[r2SCAN+rVV10] a free-standing (011) film of 8 cation layers cut from polar orthorhombic (Pca21) Hf0.5Zr0.5O2, polar axis c, Hf and Zr in alternate planes, with 1 × (O²⁻ added on the positive face and O²⁻ taken off on the negative face) per 37 Å² cell (remark: not checked against measurements; includes the effect of the field from its faces' net charge; the bare film is only metastable; it may have no barrier to the lower form; only metastable): surface charge-pair formation energy E_f with respect to the clean film (per pair, negative when favoured) = -0.030 eV